Calculated properties

[rev-vdW-DF2] GeCl3 in R-3: average electron effective mass = 1.43 m0
[DFT (LDA)] As2S3 in Pnma, lattice parameters set to As2Se3 values: average electron effective mass = 0.36 m0
[CHGNet 0.3.0 (machine-learned potential)] TiVN2 in C2/m, +0.75% [001] uniaxial strain: strain energy per atom = 0.208 meV/atom, tension-positive uniaxial stress = 0.967 GPa
[DFT (r2SCAN)] MnN in I4/mmm: polycrystalline transverse sound velocity = 4.566 km s⁻¹, Debye temperature from elastic constants = 718.5 K
[PET-OMAD-S (machine-learned potential)] BaLi2GeS4 in I-42m (remark: without LO-TO splitting): highest-frequency Γ mode without LO–TO splitting = 377 1/cm
[MACE-MPA-0+D3(BJ) (machine-learned potential)] Li2MgCdP2 in P-4m2: isotropic shear modulus μ (Hill approximation) = 37.70 GPa, Hill-averaged Young's modulus = 95.02 GPa, C11 = 118.4 GPa, C12 = 36.93 GPa, C13 = 42.78 GPa, C33 = 112.4 GPa
[r2SCAN+SOC] FeTe in P6_3/mmc: density of states N(E) averaged over approximately E_F ± 0.2 eV = 0.895 states/eV per atom, largest on-site spin moment = 2.843 μ_B, magnitude of the largest atomic orbital magnetic moment = 0.054 μ_B; vs experiment: FeTe (P4/nmm): ordered moment 2.3 μB (for Fe, approximate)
[DFT (r2SCAN)] Sn2PbSi5 in Cmm2: computed E_gap = 0.0 eV